First-principles data

Calculations on MgPt6Sb (P4/mmm) with r²SCAN yield an elastic constant (C11) of 328 GPa, an elastic constant (C12) of 147 GPa, an elastic constant (C13) of 171 GPa, an elastic constant (C33) of 291 GPa, an elastic constant (C44) of 82.1 GPa and an elastic constant (C66) of 51.5 GPa.